First-principles data

With r2SCAN meta-GGA, we obtain for LaAlTe2 (space group Pm) an average Te nearest-neighbor distance of 2.755 Å.